DFT results

At the DFT (r2SCAN) level, ScPd2Cu [Fm-3m, no. 225] shows an interband part of Im ε(ω) at a photon energy of 3 eV of 15 and an interband part of Im ε(ω) at a photon energy of 5 eV of 6.9.

At the DFT (r2SCAN) level, HfNb2 [I4/mmm, no. 139] shows an interband part of Im ε(ω) at a photon energy of 0.5 eV of 102, an interband part of Im ε(ω) at a photon energy of 0.75 eV of 64, an interband part of Im ε(ω) at a photon energy of 1 eV of 40, an interband part of Im ε(ω) at a photon energy of 1.25 eV of 23, an interband part of Im ε(ω) at a photon energy of 1.5 eV of 25 and an interband part of Im ε(ω) at a photon energy of 2 eV of 18.

At the DFT (r2SCAN) level, Ca2ZnIn3 [Pmm2] shows an interband part of Im ε(ω) at a photon energy of 0.5 eV of 30, an interband part of Im ε(ω) at a photon energy of 0.75 eV of 13, an interband part of Im ε(ω) at a photon energy of 1 eV of 6.3, an interband part of Im ε(ω) at a photon energy of 1.25 eV of 8.3, an interband part of Im ε(ω) at a photon energy of 1.5 eV of 25 and an interband part of Im ε(ω) at a photon energy of 2 eV of 22.

According to DFT (r2SCAN), BaZnAl2 [R3m, no. 160] has an interband part of Im ε(ω) at a photon energy of 3 eV of 13 and an interband part of Im ε(ω) at a photon energy of 5 eV of 4.4.

According to DFT (r2SCAN), Au2PdIn [F-43m, no. 216] has an interband part of Im ε(ω) at a photon energy of 0.5 eV of 24, an interband part of Im ε(ω) at a photon energy of 0.75 eV of 6.2, an interband part of Im ε(ω) at a photon energy of 1 eV of 2.2, an interband part of Im ε(ω) at a photon energy of 1.25 eV of 1.1, an interband part of Im ε(ω) at a photon energy of 1.5 eV of 0.71 and an interband part of Im ε(ω) at a photon energy of 2 eV of 2.5.

At the DFT (r2SCAN) level, Y5ZnAl4 [P4/mmm, no. 123] shows an interband part of Im ε(ω) at a photon energy of 0.5 eV of 16, an interband part of Im ε(ω) at a photon energy of 0.75 eV of 8.9, an interband part of Im ε(ω) at a photon energy of 1 eV of 15, an interband part of Im ε(ω) at a photon energy of 1.25 eV of 26, an interband part of Im ε(ω) at a photon energy of 1.5 eV of 38 and an interband part of Im ε(ω) at a photon energy of 2 eV of 31.

At the DFT (r2SCAN) level, AcNiZn2 [Cmcm, no. 63] shows an interband part of Im ε(ω) at a photon energy of 3 eV of 13 and an interband part of Im ε(ω) at a photon energy of 5 eV of 5.7.

At the DFT (r2SCAN) level, Mg4Ir3Zn [I4/mmm, no. 139] shows an interband part of Im ε(ω) at a photon energy of 3 eV of 10 and an interband part of Im ε(ω) at a photon energy of 5 eV of 6.8.

According to DFT (r2SCAN), Ti3CPN [P-3m1, no. 164] has an interband part of Im ε(ω) at a photon energy of 3 eV of 11 and an interband part of Im ε(ω) at a photon energy of 5 eV of 8.8.

At the DFT (r2SCAN) level, Mg3In4 [Cmmm, no. 65] shows an interband part of Im ε(ω) at a photon energy of 0.5 eV of 119, an interband part of Im ε(ω) at a photon energy of 0.75 eV of 63, an interband part of Im ε(ω) at a photon energy of 1 eV of 43, an interband part of Im ε(ω) at a photon energy of 1.25 eV of 33, an interband part of Im ε(ω) at a photon energy of 1.5 eV of 34 and an interband part of Im ε(ω) at a photon energy of 2 eV of 21.

According to DFT (r2SCAN), Zn2Ga [Fd-3m, no. 227] has an interband part of Im ε(ω) at a photon energy of 0.5 eV of 54, an interband part of Im ε(ω) at a photon energy of 0.75 eV of 117, an interband part of Im ε(ω) at a photon energy of 1 eV of 124, an interband part of Im ε(ω) at a photon energy of 1.25 eV of 60, an interband part of Im ε(ω) at a photon energy of 1.5 eV of 28 and an interband part of Im ε(ω) at a photon energy of 2 eV of 17.

At the DFT (r2SCAN) level, Zr3PdPt2ZnIn2 [Amm2, no. 38] shows an interband part of Im ε(ω) at a photon energy of 0.5 eV of 22, an interband part of Im ε(ω) at a photon energy of 0.75 eV of 32, an interband part of Im ε(ω) at a photon energy of 1 eV of 24, an interband part of Im ε(ω) at a photon energy of 1.25 eV of 21, an interband part of Im ε(ω) at a photon energy of 1.5 eV of 24 and an interband part of Im ε(ω) at a photon energy of 2 eV of 27.

At the DFT (r2SCAN) level, Pd2AgAu3In3 [P-62m, no. 189] shows an interband part of Im ε(ω) at a photon energy of 3 eV of 9.9 and an interband part of Im ε(ω) at a photon energy of 5 eV of 5.6.

At the DFT (r2SCAN) level, La2Sc4Si3O2 [I4/mmm] shows an interband part of Im ε(ω) at a photon energy of 0.5 eV of 26, an interband part of Im ε(ω) at a photon energy of 0.75 eV of 19, an interband part of Im ε(ω) at a photon energy of 1 eV of 15, an interband part of Im ε(ω) at a photon energy of 1.25 eV of 15, an interband part of Im ε(ω) at a photon energy of 1.5 eV of 14 and an interband part of Im ε(ω) at a photon energy of 2 eV of 13.

According to DFT (r2SCAN), Mn2Co2IrPtGa2 [P-4m2, no. 115] has an interband part of Im ε(ω) at a photon energy of 3 eV of 18 and an interband part of Im ε(ω) at a photon energy of 5 eV of 8.2.

At the DFT (r2SCAN) level, LaCuGa [Pnma] shows an interband part of Im ε(ω) at a photon energy of 3 eV of 10 and an interband part of Im ε(ω) at a photon energy of 5 eV of 7.5.

According to DFT (r2SCAN), TiIrSi [P-62m, no. 189] has an interband part of Im ε(ω) at a photon energy of 3 eV of 18 and an interband part of Im ε(ω) at a photon energy of 5 eV of 9.6.

According to DFT (r2SCAN), ScMgZr6 [Amm2, no. 38] has an interband part of Im ε(ω) at a photon energy of 0.5 eV of 86, an interband part of Im ε(ω) at a photon energy of 0.75 eV of 59, an interband part of Im ε(ω) at a photon energy of 1 eV of 49, an interband part of Im ε(ω) at a photon energy of 1.25 eV of 35, an interband part of Im ε(ω) at a photon energy of 1.5 eV of 26 and an interband part of Im ε(ω) at a photon energy of 2 eV of 24.

At the DFT (r2SCAN) level, Sr2Pt4InGe3 [P-4m2, no. 115] shows an interband part of Im ε(ω) at a photon energy of 0.5 eV of 74, an interband part of Im ε(ω) at a photon energy of 0.75 eV of 48, an interband part of Im ε(ω) at a photon energy of 1 eV of 39, an interband part of Im ε(ω) at a photon energy of 1.25 eV of 23, an interband part of Im ε(ω) at a photon energy of 1.5 eV of 17 and an interband part of Im ε(ω) at a photon energy of 2 eV of 15.

At the DFT (r2SCAN) level, Y3Mg3RhPdCu [P-6, no. 174] shows an interband part of Im ε(ω) at a photon energy of 0.5 eV of 92, an interband part of Im ε(ω) at a photon energy of 0.75 eV of 60, an interband part of Im ε(ω) at a photon energy of 1 eV of 41, an interband part of Im ε(ω) at a photon energy of 1.25 eV of 25, an interband part of Im ε(ω) at a photon energy of 1.5 eV of 21 and an interband part of Im ε(ω) at a photon energy of 2 eV of 16.

According to DFT (r2SCAN), PtAuZn4 [C2/m] has an interband part of Im ε(ω) at a photon energy of 3 eV of 6.3 and an interband part of Im ε(ω) at a photon energy of 5 eV of 4.2.

At the DFT (r2SCAN) level, Ca3Cu2In9 [Immm, no. 71] shows an interband part of Im ε(ω) at a photon energy of 3 eV of 14 and an interband part of Im ε(ω) at a photon energy of 5 eV of 4.6.

At the DFT (r2SCAN) level, DyCo4B [P6/mmm, no. 191] shows an interband part of Im ε(ω) at a photon energy of 0.5 eV of 75, an interband part of Im ε(ω) at a photon energy of 0.75 eV of 57, an interband part of Im ε(ω) at a photon energy of 1 eV of 49, an interband part of Im ε(ω) at a photon energy of 1.25 eV of 36, an interband part of Im ε(ω) at a photon energy of 1.5 eV of 31 and an interband part of Im ε(ω) at a photon energy of 2 eV of 22.

At the DFT (r2SCAN) level, CaAuZn [Imm2, no. 44] shows an interband part of Im ε(ω) at a photon energy of 0.5 eV of 85, an interband part of Im ε(ω) at a photon energy of 0.75 eV of 34, an interband part of Im ε(ω) at a photon energy of 1 eV of 22, an interband part of Im ε(ω) at a photon energy of 1.25 eV of 17, an interband part of Im ε(ω) at a photon energy of 1.5 eV of 17 and an interband part of Im ε(ω) at a photon energy of 2 eV of 15.